rev-vdW-DF2 on r2SCAN+rVV10 geometries gives one H2O molecule in amorphous TiO2 (at one cell's bottleneck, centred 2.04 Å from the nearest atom of the undisturbed glass, closest contact H to O 1.59 Å) (remark: not checked against measurements; a learned potential made the glass; for the intact gas, which may also react with the glass; the gas only turns or shifts at the saddle; a lower path may be missing) a percolation barrier for permeation through the glass, measured from the free gas of 1.57 eV and a diffusion activation energy ED (maximum along the most favourable pathway through the glass, measured from the most stable site) of 1.94 eV.
PBE0-D3(BJ) on r2SCAN+rVV10 geometries predicts that one N2 molecule in phosphosilicate glass with one P to eight Si (modelled as Si32P4O74) (at one cell's bottleneck, in a ring of 9 Si, 1 P and 10 O atoms, centred 2.15 Å from the nearest atom of the undisturbed glass, closest contact N to O 2.56 Å) (remark: not checked against measurements; the glass is a bond-switching model) has a percolation barrier for permeation through the glass, measured from the free gas of 0.85 eV and a diffusion activation energy ED (maximum along the most favourable pathway through the glass, measured from the most stable site) of 1.01 eV.
PBE0-D3(BJ) on r2SCAN+rVV10 geometries predicts that one HF molecule in borophosphosilicate glass with three B and two P to 14 Si (modelled as Si28B6P4O75) (remark: not checked against measurements; the glass is a bond-switching model; for the intact gas, which may also react with the glass) has a median permeation barrier over 5 cells (highest point on the lowest-barrier path through the glass, relative to the free gas) of 0.01 eV and an overall diffusion barrier along the optimal minimum-energy path (MEP) through the glass, referenced to the lowest-energy site (5-cell median) of 0.70 eV.
PBE0-D3(BJ) on r2SCAN+rVV10 geometries gives one NH3 molecule in organosilicate glass (SiCOH) with two methyl groups to three Si (modelled as Si27C18O45H54) (at one cell's bottleneck, centred 1.9 Å from the nearest atom of the undisturbed glass, closest contact H to H 2.11 Å) (remark: not checked against measurements; the glass is a bond-switching model; what the saddle joins is unconfirmed; the barrier is only a lower bound for its path; a lower path may be missing) a percolation barrier for permeation through the glass, measured from the free gas of -0.02 eV and a diffusion activation energy ED (maximum along the most favourable pathway through the glass, measured from the most stable site) of 0.36 eV.
r2SCAN+rVV10 predicts that one Ar atom in amorphous Si2N2O (at one cell's bottleneck, in a ring of 6 Si, 5 N and 1 O atoms, centred 1.82 Å from the nearest atom of the undisturbed glass, closest contact Ar to N 2.39 Å) (remark: not checked against measurements; a learned potential made the glass) has a percolation barrier for permeation through the glass, measured from the free gas of 4.57 eV, a diffusion activation energy ED (maximum along the most favourable pathway through the glass, measured from the most stable site) of 3.73 eV and a ΔE_ZPE for the barrier to permeation of 0.04 eV.
PBE0-D3(BJ) on r2SCAN+rVV10 geometries gives one He atom in amorphous Ta2O5 (at one cell's bottleneck, in a ring of 5 Ta and 5 O atoms, centred 1.88 Å from the nearest atom of the undisturbed glass, closest contact He to O 2.15 Å) (remark: not checked against measurements; a learned potential made the glass) a percolation barrier for permeation through the glass, measured from the free gas of 0.75 eV and a diffusion activation energy ED (maximum along the most favourable pathway through the glass, measured from the most stable site) of 0.75 eV.
r2SCAN on r2SCAN+rVV10 geometries predicts that one Ne atom in a-Si:H with 10 at.% H (H12Si108 model) (remark: not checked against measurements; a learned potential made the glass; in some cells the top is approximate, as no saddle converged) has a median permeation barrier over 5 cells (highest point on the lowest-barrier path through the glass, relative to the free gas) of 2.21 eV and an overall diffusion barrier along the optimal minimum-energy path (MEP) through the glass, referenced to the lowest-energy site (5-cell median) of 1.95 eV.
PBE0-D3(BJ) on r2SCAN+rVV10 geometries gives one NH3 molecule in organosilicate glass (SiCOH) with one methyl group to three Si (modelled as Si30C10O55H30) (at one cell's bottleneck, centred 2.13 Å from the nearest atom of the undisturbed glass, closest contact H to O 1.85 Å) (remark: not checked against measurements; the glass is a bond-switching model; what the saddle joins is unconfirmed; a lower path may be missing; the top is approximate, as no saddle converged) a percolation barrier for permeation through the glass, measured from the free gas of 0.13 eV and a diffusion activation energy ED (maximum along the most favourable pathway through the glass, measured from the most stable site) of 0.57 eV.
rev-vdW-DF2 on r2SCAN+rVV10 geometries predicts that one He atom in non-crystalline SiCN hydrogenated to 21 at.% H (cell formula Si46N32C26H28) (at the bottleneck of one simulation cell, in a ring of 10 Si, 6 C and 4 N atoms, centered 1.73 Å from the nearest atom of the unperturbed glass, shortest contact He–H 1.93 Å) (remark: not checked against measurements; the glass is a bond-switching model) has a percolation barrier for permeation through the glass, measured from the free gas of 0.22 eV and a diffusion activation energy ED (maximum along the most favourable pathway through the glass, measured from the most stable site) of 0.26 eV.
PBE0-D3(BJ) on r2SCAN+rVV10 geometries gives one H2O molecule in amorphous phase of SiO2 (remark: the same calculation in r2SCAN+rVV10 missed its lab check on average over such films; a learned potential made the glass; in some cells what the saddle joins is unconfirmed, or the barrier is only a lower bound for its path, or the gas only turns or shifts at the saddle, or one of the path's saddles is unconfirmed, so the barrier may be too low, or the top is approximate, as no saddle converged, or a lower path may be missing) a median permeation barrier over 5 cells (highest point on the lowest-barrier path through the glass, relative to the free gas) of 0.21 eV and an overall diffusion barrier along the optimal minimum-energy path (MEP) through the glass, referenced to the lowest-energy site (5-cell median) of 0.60 eV.
rev-vdW-DF2 on r2SCAN+rVV10 geometries predicts that one Kr atom in amorphous Si3N4 (remark: not checked against measurements; a learned potential made the glass; in some cells a lower path may be missing) has a median permeation barrier over 5 cells (highest point on the lowest-barrier path through the glass, relative to the free gas) of 8.66 eV and an overall diffusion barrier along the optimal minimum-energy path (MEP) through the glass, referenced to the lowest-energy site (5-cell median) of 6.83 eV.
rev-vdW-DF2 on r2SCAN+rVV10 geometries gives one Ar atom in amorphous silicon oxycarbide with 9% C and no H (modelled as Si42C10O64) (remark: not checked against measurements; the glass is a bond-switching model; in some cells the top is approximate, as no saddle converged) a median permeation barrier over 5 cells (highest point on the lowest-barrier path through the glass, relative to the free gas) of 1.07 eV and an overall diffusion barrier along the optimal minimum-energy path (MEP) through the glass, referenced to the lowest-energy site (5-cell median) of 1.34 eV.
PBE0-D3(BJ) on r2SCAN+rVV10 geometries gives one N2 molecule in amorphous phase of Si4O5N2 (remark: not checked against measurements; a learned potential made the glass) a median permeation barrier over 5 cells (highest point on the lowest-barrier path through the glass, relative to the free gas) of 1.82 eV and an overall diffusion barrier along the optimal minimum-energy path (MEP) through the glass, referenced to the lowest-energy site (5-cell median) of 2.08 eV.
r2SCAN on r2SCAN+rVV10 geometries predicts that one Ar atom in hydrogenated amorphous carbon (a-C:H) with 36% H (modelled as C96H54) (at one cell's bottleneck, centred 1.6 Å from the nearest atom of the undisturbed glass, closest contact Ar to H 2.04 Å) (remark: not checked against measurements; the glass is a bond-switching model) has a percolation barrier for permeation through the glass, measured from the free gas of 2.58 eV and a diffusion activation energy ED (maximum along the most favourable pathway through the glass, measured from the most stable site) of 2.36 eV.
r2SCAN on r2SCAN+rVV10 geometries predicts that one HCl molecule in OSG network (SiCOH) of composition Si22C22O33H66 with as many CH3 groups as silicon atoms (one amorphous cell, at the diffusion path's bottleneck, nearest atom 1.44 Å from its center in the gas-free matrix, minimum penetrant–matrix distance H–O 1.96 Å) (remark: not checked against measurements; the glass is a bond-switching model; a lower path may be missing; the top is approximate, as no saddle converged) has a percolation barrier for permeation through the glass, measured from the free gas of 0.24 eV and a diffusion activation energy ED (maximum along the most favourable pathway through the glass, measured from the most stable site) of 0.52 eV.
r2SCAN+rVV10 gives one He atom in amorphous phase of Al2O3 (at the diffusion-path bottleneck for a single cell, surrounding ring of 5 Al and 5 O, nearest atom of the undisturbed glass 1.76 Å from the centre, closest gas–glass pair He–Al at 1.86 Å) (remark: not checked against measurements; a learned potential made the glass) a percolation barrier for permeation through the glass, measured from the free gas of 1.36 eV, a diffusion activation energy ED (maximum along the most favourable pathway through the glass, measured from the most stable site) of 1.27 eV and a ΔE_ZPE for the barrier to permeation of 0.08 eV.
rev-vdW-DF2 on r2SCAN+rVV10 geometries predicts that one N2 molecule in amorphous SiBCN containing 8 atomic percent hydrogen (modeled as Si28B24N54C8H10) (one cell's permeation bottleneck, inside a 5 Si/2 B/7 N ring, center 1.59 Å from the nearest original glass atom position, tightest contact 1.93 Å from N to H) (remark: not checked against measurements; the glass is a bond-switching model; for the intact gas, which may also react with the glass) has a percolation barrier for permeation through the glass, measured from the free gas of 1.39 eV and a diffusion activation energy ED (maximum along the most favourable pathway through the glass, measured from the most stable site) of 1.75 eV.
PBE0-D3(BJ) on r2SCAN+rVV10 geometries gives one Ar atom in FSG (SiOF) with 7 at.% F (modeled as Si36F8O68) (diffusion bottleneck of a single cell, in an Si8O8 ring, centered 2.44 Å from the closest atom of the guest-free glass, closest contact d(Ar–O) = 2.76 Å) (remark: not checked against measurements; the glass is a bond-switching model) a percolation barrier for permeation through the glass, measured from the free gas of 0.55 eV and a diffusion activation energy ED (maximum along the most favourable pathway through the glass, measured from the most stable site) of 0.78 eV.
rev-vdW-DF2 on r2SCAN+rVV10 geometries predicts that one N2 molecule in amorphous phase of HfO2 (one amorphous cell, at the diffusion path's bottleneck, nearest atom 1.59 Å from its center in the gas-free matrix, minimum penetrant–matrix distance N–Hf 2.22 Å) (remark: not checked against measurements; a learned potential made the glass; bonds of the glass change; for the intact gas, which may also react with the glass; the gas only turns or shifts at the saddle; a lower path may be missing) has a percolation barrier for permeation through the glass, measured from the free gas of 4.84 eV and a diffusion activation energy ED (maximum along the most favourable pathway through the glass, measured from the most stable site) of 3.58 eV.
r2SCAN+rVV10 predicts that one NO molecule in amorphous SiOCN containing 11 atomic percent hydrogen (modeled as Si40O40N18C10H14) (at one cell's bottleneck, in a ring of 10 Si, 2 C, 2 N and 6 O atoms, centred 2.16 Å from the nearest atom of the undisturbed glass, closest contact N to O 2.30 Å) (remark: not checked against measurements; the glass is a bond-switching model; the search can miss sites where the gas takes an electron or reacts) has a percolation barrier for permeation through the glass, measured from the free gas of 0.38 eV, a diffusion activation energy ED (maximum along the most favourable pathway through the glass, measured from the most stable site) of 0.76 eV and a ΔE_ZPE for the barrier to permeation of 0.05 eV.
r2SCAN on r2SCAN+rVV10 geometries predicts that one Ar atom in amorphous SiO2 with one OH group to six Si (modelled as Si36O75H6) (at one cell's bottleneck, in a ring of 11 Si and 11 O atoms, centred 1.51 Å from the nearest atom of the undisturbed glass, closest contact Ar to H 2.49 Å) (remark: not checked against measurements; the glass is a bond-switching model) has a percolation barrier for permeation through the glass, measured from the free gas of 1.60 eV and a diffusion activation energy ED (maximum along the most favourable pathway through the glass, measured from the most stable site) of 1.64 eV.
PBE0-D3(BJ) on r2SCAN+rVV10 geometries gives one H2 molecule in organosilicate glass (SiCOH) with CH2 as a quarter of its bridges (modelled as Si32C16O48H32) (at one cell's bottleneck, centred 1.87 Å from the nearest atom of the undisturbed glass, closest contact H to H 1.93 Å) (remark: not checked against measurements; the glass is a bond-switching model) a percolation barrier for permeation through the glass, measured from the free gas of 0.04 eV and a diffusion activation energy ED (maximum along the most favourable pathway through the glass, measured from the most stable site) of 0.16 eV.
r2SCAN on r2SCAN+rVV10 geometries gives one He atom in amorphous phase of Al2SiO5 (one amorphous cell, at its Al3Si3O6 ring bottleneck, nearest atom 1.71 Å from the center in the gas-free matrix, minimum penetrant–matrix distance He–O 2.24 Å) (remark: not checked against measurements; a learned potential made the glass) a percolation barrier for permeation through the glass, measured from the free gas of 0.76 eV and a diffusion activation energy ED (maximum along the most favourable pathway through the glass, measured from the most stable site) of 0.68 eV.
r2SCAN+rVV10 predicts that one Kr atom in amorphous phase of AlN (at the diffusion-path bottleneck for a single cell, surrounding ring of 5 Al and 5 N, nearest atom of the undisturbed glass 1.48 Å from the centre, closest gas–glass pair Kr–Al at 2.50 Å) (remark: not checked against measurements; a learned potential made the glass; bonds of the glass change; a lower path may be missing) has a percolation barrier for permeation through the glass, measured from the free gas of 8.58 eV, a diffusion activation energy ED (maximum along the most favourable pathway through the glass, measured from the most stable site) of 6.09 eV and a ΔE_ZPE for the barrier to permeation of 0.03 eV.